First-principles data

Formula & Symmetry & Functional & Density of states within about 0.2 eV of the Fermi energy [states/eV per atom] & Mean carrier speed at the Fermi energy [10⁵ m/s] \\
\hline
Mo & Fm-3m & AM05 & 1.238 & 5.636 \\